Computed values

monoclinic SSeSn<sub>2</sub> (No. 11), two-dimensional crystal, 1 layer thick by PBE0@PBE => calculated minimum direct band gap 2.042 eV
tetragonal CoRuSi<sub>2</sub> (No. 123) by DFT (PBEsol) (remark: without LO-TO splitting) => top zone-centre optical mode 468 cm^-1
orthorhombic PbS<sub>3</sub>Zr (No. 62), (010)-oriented surface, 7.4 Å thick by DFT (PBEsol) => ionization potential (IP) 5.91 eV
tetragonal As<sub>5</sub>Ga<sub>4</sub>In (No. 82) by PET-MAD-S 1.6+D3(BJ) (machine-learned potential) => min. optical phonon freq. at Γ (imag. as negative) 79.44 cm^-1